| formula | space group | method | average volume per atom [Å³ per atom] |
|---|---|---|---|
| monoclinic K2MnIn2O6 | C2/m | r2SCAN+U | 14.5 |
| tetragonal MnZnSn4 | I4/mcm | r²SCAN | 22.3 |
| RbNa2BS3 | Pmmn | r2SCAN+rVV10 | 24.0 |
| orthorhombic Li2AlH5 | Cmcm | r²SCAN | 9.4 |